Mg2In5Bi intermetallic (space group Pbam), (100) face, slab thickness = 10.2 Å; DFT-PBEsol; mean distance to the nearest neighbour 3.041 Å; distance between the film's outermost nuclei 8.682 Å; shortest distance between two atoms 2.957 Å